CuPt-ordered InAlP2 [R3m]
functional: HSE06@PBE
calculated energy band gap: 2.06 eV
measured: Al0.5In0.5P (alloy, F-43m): smallest direct gap = 2.61 eV (film, 6e+17 carriers per cm³, p-type cladding layer in laser structure, photoreflectance)